Q: What does HSE06+D3 give for monoclinic mercury sulfide Hg₄S₃ (C2)?
A: The computed band gap is 1.84 eV.

Q: What does DFT-r2SCAN give for rhombohedral scandium chromium sulfide Sc₃Cr₃S₇ (R3)?
A: The density is 3.57 g/cm³, the energy above competing phases is 58 meV/atom, the cohesive energy is 4.88 eV/atom and the states at Fermi level is 0.50 per eV per atom.

Task: estimate the r²SCAN+rVV10 result for rhombohedral Ta₃As₂Te₂ (R-3m).
Answer: energy of formation -0.46 eV/atom

Task: estimate the DFT-HSE06 result for orthorhombic KNb₂O₃N (Pmm2).
Answer: computed least direct gap 0.96 eV

Task: estimate the DFT-r2SCAN result for tetragonal KMn₂AsS (I4mm).
Answer: density 3.71 g/cm³ and cohesive energy 3.56 eV/atom

Measurements on KN3 (I4/mcm) find a density of 2.04 g/cm³ (293 K).
Task: estimate the r²SCAN+rVV10 result for monoclinic potassium nitride KN₃ (P2/m).
Answer: density 2.06 g/cm³, energy above competing phases 28 meV/atom and cohesive energy 4.05 eV/atom

Task: estimate the r²SCAN+rVV10 result for InGaSe3 (Cc).
Answer: net moment 0.00 μB/atom

Q: What does DFT-PBEsol give for α′-FeCo?
A: The phonon-limited resistivity at 300 K along the best direction is 2.45 μΩ cm, the mean spin polarisation of a current that phonons alone scatter is 94 %, the size of the mean spin polarisation of a current that phonons alone scatter is 94 % and the largest spin polarisation along any direction of a current that phonons alone scatter is 94 %.

Task: estimate the DFT-r2SCAN result for monoclinic barium titanium sulfide BaTiS₃ (P2₁).
Answer: density 4.00 g/cm³, energy above competing phases -12 meV/atom and cohesive energy 5.06 eV/atom

Q: What does r²SCAN+rVV10 give for K2NiF4-type Rb₂MnF₄?
A: The largest atomic moment is 4.20 μB, the magnetisation is 0.00 T and the lead of parallel spins over the best other order is -36 meV per magnetic atom.

Q: What does r²SCAN+U give for RhBO3 (R-3c)?
A: The energy of formation is -1.85 eV/atom.

Q: What does DFT-r2SCAN give for tetragonal vanadium chromium nitride VCr₃N (P4/mmm)?
A: The net moment is 0.32 μB/atom.